First-principles data

Crystal & System & Method & Remark & Result \\
\hline
monoclinic (P21/c) ZrO2 with Ga on 6.25% of the cation sites and compensating vacancies on 1.56% of the O sites & clamped to the polar phase's (111) plane at +3% biaxial strain, in its own lowest orientation, one quasi-random Zr30Ga2O63 cell & r2SCAN+rVV10 & not checked against measurements & shortest cell edge in the pseudocubic setting 4.998 Å; second-longest pseudocubic lattice parameter 5.164 Å; long-axis lattice parameter of the pseudocubic cell 5.327 Å \\
gaseous NbH4 & name: niobium tetrahydride & binary-encounter-Bethe (BEB) theory on Hartree-Fock orbitals with an ωB97M-V threshold & not checked against measurements; Hartree-Fock's electronic state may differ from DFT's & total electron-impact ionization cross section at 70 eV 6.94 Å²; total electron-impact ionization cross section at 100 eV 6.56 Å²; total electron-impact ionization cross section at 200 eV 5.02 Å²; total electron-impact ionization cross section at 500 eV 2.88 Å²; total electron-impact ionization cross section at 1000 eV 1.73 Å² \\